rev-vdW-DF2 gives ordered Sn₀.₇₅Ge₀.₂₅O (space group No. 12) (at 3 GPa) a calculated smallest direct gap of 1.815 eV.